Calculated properties

* Ba₄Nb₂TeO₁₂ (space group R3m, No. 160), n-type carriers: r2SCAN + SOC Seebeck coefficient at 900 K and a carrier concentration of 1e+18 cm⁻³ -796 μV/K, Seebeck coefficient at 900 K and a carrier concentration of 1e+19 cm⁻³ -598 μV/K, Seebeck coefficient at 900 K and a carrier concentration of 1e+20 cm⁻³ -400 μV/K, Seebeck coefficient at 900 K and a carrier concentration of 1e+21 cm⁻³ -205 μV/K
* KMgSb (space group P4/nmm), holes: r2SCAN + SOC Seebeck coefficient at 900 K and a carrier concentration of 1e+18 cm⁻³ 653 μV/K, Seebeck coefficient at 900 K and a carrier concentration of 1e+19 cm⁻³ 456 μV/K, Seebeck coefficient at 900 K and a carrier concentration of 1e+20 cm⁻³ 264 μV/K, Seebeck coefficient at 900 K and a carrier concentration of 1e+21 cm⁻³ 110 μV/K
* LaSF (space group P4/nmm), holes: r2SCAN + SOC Seebeck coefficient at 900 K and a carrier concentration of 1e+18 cm⁻³ 768 μV/K, Seebeck coefficient at 900 K and a carrier concentration of 1e+19 cm⁻³ 570 μV/K, Seebeck coefficient at 900 K and a carrier concentration of 1e+20 cm⁻³ 374 μV/K, Seebeck coefficient at 900 K and a carrier concentration of 1e+21 cm⁻³ 196 μV/K
* Y2Ge2O7 (space group P43212), electrons: HSE06 + SOC Seebeck coefficient at 900 K and a carrier concentration of 1e+18 cm⁻³ -540 μV/K, Seebeck coefficient at 900 K and a carrier concentration of 1e+19 cm⁻³ -343 μV/K, Seebeck coefficient at 900 K and a carrier concentration of 1e+20 cm⁻³ -162 μV/K
* BiCd2O2(AsO4) (space group Cmc21), electrons: r2SCAN + SOC Seebeck coefficient at 900 K and a carrier concentration of 1e+18 cm⁻³ -696 μV/K, Seebeck coefficient at 900 K and a carrier concentration of 1e+19 cm⁻³ -498 μV/K, Seebeck coefficient at 900 K and a carrier concentration of 1e+20 cm⁻³ -300 μV/K, Seebeck coefficient at 900 K and a carrier concentration of 1e+21 cm⁻³ -101 μV/K
* Zn4B6O12S (space group I-43m), holes: r2SCAN + SOC (remark: The holes are so heavy that they may hop rather than move in bands, which the calculation assumes) Seebeck coefficient at 900 K and a carrier concentration of 1e+18 cm⁻³ 934 μV/K, Seebeck coefficient at 900 K and a carrier concentration of 1e+19 cm⁻³ 736 μV/K, Seebeck coefficient at 900 K and a carrier concentration of 1e+20 cm⁻³ 538 μV/K, Seebeck coefficient at 900 K and a carrier concentration of 1e+21 cm⁻³ 340 μV/K
* BaPt₂P₃ (space group P2₁/c, No. 14), valence-band holes: r2SCAN + SOC (remark: The undoped crystal's own electrons and holes change the coefficient by 10 μV/K or more up to 10¹⁸ per cm³ at 300 K, up to 10²⁰ at 600 K and up to 10²⁰ at 900 K, and the second set's often at heavier doping and lower temperature too. Those values hang on the gap, and on giving electrons and holes the same relaxation time. r2SCAN usually makes a gap too narrow. HSE06 gives these bands a gap of 0.46 eV) Seebeck coefficient at 900 K and a carrier concentration of 1e+18 cm⁻³ 13 μV/K, Seebeck coefficient at 900 K and a carrier concentration of 1e+19 cm⁻³ 30 μV/K, Seebeck coefficient at 900 K and a carrier concentration of 1e+20 cm⁻³ 150 μV/K, Seebeck coefficient at 900 K and a carrier concentration of 1e+21 cm⁻³ 116 μV/K
* C₆H₄N₁₀S₂Zn (space group C2/c, No. 15), n-type carriers: HSE06 + SOC Seebeck coefficient at 900 K and a carrier concentration of 1e+18 cm⁻³ -718 μV/K, Seebeck coefficient at 900 K and a carrier concentration of 1e+19 cm⁻³ -520 μV/K, Seebeck coefficient at 900 K and a carrier concentration of 1e+20 cm⁻³ -321 μV/K, Seebeck coefficient at 900 K and a carrier concentration of 1e+21 cm⁻³ -120 μV/K
* YGaO3 (space group P63/mmc), electrons: r2SCAN + SOC Seebeck coefficient at 900 K and a carrier concentration of 1e+18 cm⁻³ -512 μV/K, Seebeck coefficient at 900 K and a carrier concentration of 1e+19 cm⁻³ -317 μV/K, Seebeck coefficient at 900 K and a carrier concentration of 1e+20 cm⁻³ -142 μV/K
* Cd₂As₃I (space group C2/c, No. 15), n-type carriers: r2SCAN + SOC Seebeck coefficient at 900 K and a carrier concentration of 1e+18 cm⁻³ -571 μV/K, Seebeck coefficient at 900 K and a carrier concentration of 1e+19 cm⁻³ -380 μV/K, Seebeck coefficient at 900 K and a carrier concentration of 1e+20 cm⁻³ -200 μV/K, Seebeck coefficient at 900 K and a carrier concentration of 1e+21 cm⁻³ -72 μV/K
* Zn₂Si₂SbAs₃ (space group C2, No. 5), valence-band holes: r2SCAN + SOC (remark: The undoped crystal's own electrons and holes change the coefficient by 10 μV/K or more up to 10¹⁸ per cm³ at 900 K, and the second set's often at heavier doping and lower temperature too. Those values hang on the gap, and on giving electrons and holes the same relaxation time. r2SCAN usually makes a gap too narrow. HSE06 gives these bands a gap of 1.29 eV) Seebeck coefficient at 900 K and a carrier concentration of 1e+18 cm⁻³ 603 μV/K, Seebeck coefficient at 900 K and a carrier concentration of 1e+19 cm⁻³ 427 μV/K, Seebeck coefficient at 900 K and a carrier concentration of 1e+20 cm⁻³ 246 μV/K, Seebeck coefficient at 900 K and a carrier concentration of 1e+21 cm⁻³ 114 μV/K
* LuBiO₃ (space group Pnma, No. 62), valence-band holes: HSE06 + SOC Seebeck coefficient at 900 K and a carrier concentration of 1e+18 cm⁻³ 738 μV/K, Seebeck coefficient at 900 K and a carrier concentration of 1e+19 cm⁻³ 540 μV/K, Seebeck coefficient at 900 K and a carrier concentration of 1e+20 cm⁻³ 344 μV/K, Seebeck coefficient at 900 K and a carrier concentration of 1e+21 cm⁻³ 165 μV/K